First-principles data

Within r²SCAN, Hf2SnSiO8 in I-4m2, No. 119 (remark: doubtful: the cell and its end members may not have kept one structure) is found to have an E_mix (ref. HfSiO4 and HfSnO4, both I41/amd) of 35.45 meV per atom.